Simulation summary

Q: What does r²SCAN give for substitutional Ni on Si sites at the Σ11 (113)[11̄0] symmetric tilt grain boundary of fluorite-type CoSi₂ (substituting on the most compressed Si site, one solute atom per 0.94 nm²) (remark: not checked against measurements)?
A: The impurity segregation energy with respect to a substitutional lattice site in bulk CoSi₂ (negative if bound) is -1.45 eV.

Q: What does PBEsol give for P substituting for Co at the coincidence interface of Si-terminated CoSi2(111) with Ta-terminated WC-type TaN(0001) (one solute atom per 0.86 nm², matched at 7:12 surface cells, rotated by 10.9°, TaN strained by -2.2% and -2.2%) (remark: not checked against measurements; an idealized interface, with no sites tried inside the TaN)?
A: The lowest segregation energy, referenced to a substitutional site in bulk CoSi₂ (negative values favour segregation) is -0.23 eV.

Task: estimate the PBEsol result for Al substituting for Si at the coincidence interface of Si-terminated CoSi2(111) with β-Si3N4(0001) (one solute atom per 0.49 nm², matched at 4:1 surface cells, rotated by 0°, Si3N4 strained by -1.2% and -1.2%) (remark: not checked against measurements; an idealized interface, with no sites tried inside the Si3N4).
Answer: lowest segregation energy, referenced to a substitutional site in bulk CoSi₂ (negative values favour segregation) -0.24 eV

Task: estimate the PBEsol result for substitutional Cl on the Si site at the Si-terminated CoSi₂(111)/Ru(0001) coincidence interface (one solute atom per 0.86 nm², matched at 7:13 surface cells, rotated by 5.2°, Ru strained by 2% and 2%) (remark: not checked against measurements; an idealized interface, with no sites tried inside the Ru).
Answer: lowest segregation energy, referenced to a substitutional site in bulk CoSi₂ (negative values favour segregation) -0.35 eV

Q: What does r²SCAN give for Si substituting for Co at the coincidence interface of Si-terminated CoSi2(111) with Si-terminated 3C-SiC(111) (substituting for Co 1.9 Å from the interface plane, one antisite atom per 1.10 nm², matched at 9:13 surface cells, rotated by 13.9°, SiC strained by 1.5% and 1.5%) (remark: not checked against measurements; an idealized interface, with no sites tried inside the SiC)?
A: The impurity segregation energy with respect to a substitutional lattice site in bulk CoSi₂ (negative if bound) is -0.13 eV.

Task: estimate the r2SCAN+rVV10 result for S substituting for Si at the coincidence interface of Si-terminated CoSi2(111) with two sheets of graphene (one solute atom per 1.10 nm², matched at 3:7 surface cells, rotated by 10.9°, graphene strained by 0.1% and 0.1%) (remark: not checked against measurements; an idealized interface, with no sites tried inside the graphene).
Answer: lowest segregation energy, referenced to a substitutional site in bulk CoSi₂ (negative values favour segregation) -1.93 eV

Q: What does r²SCAN give for Cl substituting for Si at the coincidence interface of Si-terminated CoSi2(111) with bcc Ta(110) (substituting on the most open Si site, one solute atom per 1.22 nm², matched at 5:8 surface cells, rotated by 24.7°, Ta strained by 0.5% and -1.5%) (remark: not checked against measurements; an idealized interface, with no sites tried inside the Ta)?
A: The impurity segregation energy with respect to a substitutional lattice site in bulk CoSi₂ (negative if bound) is -0.99 eV.

Q: What does r²SCAN give for S substituting for Co at the coincidence interface of Si-terminated CoSi2(111) with Ti(0001) (substituting on the most compressed Co site, one solute atom per 0.86 nm², matched at 7:12 surface cells, rotated by 10.9°, Ti strained by -2.2% and -2.2%) (remark: not checked against measurements; an idealized interface, with no sites tried inside the Ti; the partner has distorted; the host has moments that may be an artifact; the interface was relaxed in a higher electronic state; an atom of the other material was displaced; the solute relaxes over 1 Å off that site)?
A: The impurity segregation energy with respect to a substitutional lattice site in bulk CoSi₂ (negative if bound) is -3.11 eV.

Q: What does r²SCAN give for S substituting for Co at the coincidence interface of Si-terminated CoSi2(111) with N-terminated wurtzite AlN(000-1) (substituting for Co 1.4 Å from the interface plane, one solute atom per 1.10 nm², matched at 9:13 surface cells, rotated by 13.9°, AlN strained by 0.7% and 0.7%) (remark: not checked against measurements; an idealized interface, with no sites tried inside the AlN; the solute relaxes over 1 Å off that site)?
A: The impurity segregation energy with respect to a substitutional lattice site in bulk CoSi₂ (negative if bound) is -0.80 eV.